Calculated properties

cubic molybdenum (Mo) (Im-3m), cleavage along the (210) plane, bulk interplanar distance at the cut d = 0.70 Å; r²SCAN (remark: r2SCAN probably overstates the clean faces' magnetism); traction (at a rigid opening of 0.15 Å) 20.4 GPa; traction (at a rigid opening of 0.3 Å) 32.8 GPa; traction (at a rigid opening of 0.45 Å) 39.2 GPa; traction (at a rigid opening of 0.6 Å) 41.3 GPa; traction (at a rigid opening of 0.8 Å) 39.8 GPa; traction (at a rigid opening of 1.05 Å) 34.9 GPa
V (Im-3m), cleavage on the (100) plane, cut between atomic planes 1.49 Å apart; r²SCAN (remark: r2SCAN probably overstates the clean faces' magnetism); traction (at a rigid opening of 1.05 Å) 25.2 GPa; traction (at a rigid opening of 1.4 Å) 21.5 GPa; traction (at a rigid opening of 1.9 Å) 13.4 GPa; traction (at a rigid opening of 2.6 Å) 6.54 GPa; traction (at a rigid opening of 3.6 Å) 2.01 GPa
cubic boron monophosphide (BP) (F-43m), cleavage along the (110) plane, separated between two adjacent mixed B–P layers, originally 1.60 Å apart; r²SCAN; traction (at a rigid opening of 0.15 Å) 24.1 GPa; traction (at a rigid opening of 0.3 Å) 37.7 GPa; traction (at a rigid opening of 0.45 Å) 44.1 GPa; traction (at a rigid opening of 0.6 Å) 45.7 GPa; traction (at a rigid opening of 0.8 Å) 43.1 GPa; traction (at a rigid opening of 1.05 Å) 35.4 GPa